Simulation summary

crystal	symmetry	system	method	remark	result
orthorhombic La3Cu2Sn2(100) surface	#71	8.8 Å slab	HSE06	-	work function 3.1 eV
monoclinic Co2PtNi3Al6(100) surface	#10	6.1 Å slab	r2SCAN+rVV10	-	net magnetic moment 0.2 μB/atom
cubic Cu3ZnTe4	#215	neutral oxygen in an interstitial position (O_{i}), 32-atom host supercell	r²SCAN	-	largest shift of a host atom 0.593 Å
BaCu2Sb2	P4/nmm	-	r2SCAN+SOC	-	theoretical band gap 0.0 eV
triclinic La6Sn2Te3S	#2	strontium substitutional on lanthanum (Sr_{La}) (next to 2 S, 1 Sn and 3 Te), on 1 of 18 sublattice sites	HSE06	-	density of states within about 0.4 eV of the Fermi level 0.301 states/eV per atom
cubic Y4IrIn	#216	silver substitutional on iridium (Ag_{Ir}), on 1 of 4 sublattice sites	HSE06	-	substitution energy 1.8 eV
MgCdZnTe3	Imm2	-	HSEsol+SOC	-	mean electron effective mass 0.12 m_e
La2SiO5	P21/c	Hf substituting for La (7-fold site), 1 in 8	r²SCAN	doubtful: two programs disagree under PBEsol	substitution energy 2.5 eV
monoclinic Ga7As5Sb2	#8	silicon substitutional on antimony (Si_{Sb}) (site 1 of 2), on 1 of 6 sublattice sites	HSE06	-	theoretical widest gap near the Fermi level 0.205 eV; theoretical gap between filled and empty levels 0.000 eV
L12 Fe3Ga	#221	titanium substitutional on gallium (Ti_{Ga}), 11.1% Ti-doped	r²SCAN	doubtful	density of states within about 0.4 eV of the Fermi level 0.534 states/eV per atom; spin polarisation near the Fermi level -46.65 %; net spin moment of the cell 64.8 μB; largest spin moment on one atom 2.625 μB
KCN6O2	P-1	P substituting for C, 1 in 4	PBEsol	-	net spin moment of the cell 1 μB; largest spin moment on one atom 0.124 μB
cubic La4Si3	#220	neutral missing silicon atom (v_{Si}), supercell of 28 atoms, under lanthanum-rich conditions	r²SCAN	-	formation energy 0.4 eV